Calculated properties

formula & functional & electronic DOS in a window of about ±0.4 eV centered on the Fermi energy [states/eV per atom] \\
\hline
alpha-Ta$_2$C & DFT (r2SCAN) & 0.246 \\